crystal, case, functional, remark, quadrupole coupling C_Q of ¹⁷O [MHz], field-gradient asymmetry η
amorphous InGaZnO4, "O atom (bonded to 1 In, 1 Ga and 2 Zn; to 1 In, 1 Ga and 1 Zn without the defect; 2.60 Å from the defect) at interstitial H (charge -1; as a hydroxyl; nearest metals Ga at 2.4 Å, In at 2.5 Å, In at 2.7 Å, In at 2.9 Å and In at 3.1 Å)", r2SCAN, "such values missed their lab check; a learned potential made the glass; metals trap two of the electrons, and in HSE06 such forms are almost never as stable as charge +1; includes a lasting rearrangement of the glass", 3.95, 0.61